monoclinic Ga3AlN4 (space group Pm), under biaxial strain of -3% in the (001) plane by RPBE → harmonic mean of the directional hole effective masses 0.586 m_0